DFT results

Formula, Space group, Case, Method, Remark, Result
Ba3Mo2O9, R-3c, -, phonons at Γ and the response to a field (r²SCAN), -, static relative permittivity supplied to AMSET 17.7; effective polar phonon energy 42 meV
YCoGa3Ge, Cmcm, "(010) surface, no spin", r²SCAN, -, surface energy 1.16 J/m2
BaCo₂P₂O₈, #147, "gap: own, wavelength: 589, thickness: 500", "r²SCAN+U with independent particles and r²SCAN+U's gap, where absorption reaches 1 per μm", "by direct transitions alone, 0.10 eV above the indirect gap", optical absorption edge taken at α = 1 μm⁻¹ 4.11 eV
double perovskite ScCa₂SbO₆, -, -, r²SCAN, -, "lattice contribution to the thermal conductivity along a at 300 K (Boltzmann transport, r2SCAN functional) 6.70 W/(m·K); κL along b at 300 K (r2SCAN, phonon BTE) 6.68 W/(m·K); lattice thermal conductivity along the c axis at 300 K (BTE, r2SCAN) 7.21 W/(m·K); phonon mean free path at 50% cumulative lattice thermal conductivity at 300 K (BTE, r2SCAN) 45.7 nm; direction-averaged phonon thermal conductivity of the isotopically pure crystal at 300 K from the Boltzmann transport equation with r2SCAN 6.96 W/(m·K); 4ph scattering rate Γ_4ph normalised by the total rate for heat-carrying modes at 300 K (BTE with r2SCAN force constants) 9.2 %"
NiIrP, F-43m, "(100) surface, no spin", r²SCAN, -, surface energy 1.69 J/m2
Zr7Te, Fm-3m, -, "Ziman's formula (on r²SCAN's electron-phonon coupling, with PBEsol's spin-orbit correction)", -, "relative increase in electron-phonon resistivity with temperature at 300 K in r²SCAN (spin-orbit correction included, if any) 0.349 % per K"
NiHoGe₃, #65, -, r²SCAN, -, E_form -0.60 eV/atom
ZnCu₂SiTe₄, #121, -, Boltzmann equation in r²SCAN+rVV10, -, "coherence fraction κC/(κP + κC) at 300 K from r2SCAN BTE calculations 1.11 %; κL,max/κL,min at 300 K (r2SCAN, BTE) 1.25; κ_lat along the lowest-conductivity axis (T = 300 K, BTE, r²SCAN) 8.03 W/(m·K); r2SCAN Boltzmann-equation mean phonon linewidth relative to frequency at 300 K 1.04 %; direction-averaged lattice thermal conductivity κL at 300 K from dispersion-corrected r2SCAN 9.36 W/(m·K)"
aragonite-type SrCO₃, -, -, HSE06+D3, -, computed band gap Eg 6.50 eV
Bi₃CuTi₅, #193, -, revTPSS, -, E_form -0.26 eV/atom
Zn3MnFe8O16, R3m, -, r²SCAN+U, -, volume 10.8 Å³ per atom
ZrHf₂C₃, #164, -, r²SCAN, -, λ⟨ω²⟩ (r2SCAN) 474 meV²; logarithmic average phonon frequency ω_log in r2SCAN 39.4 meV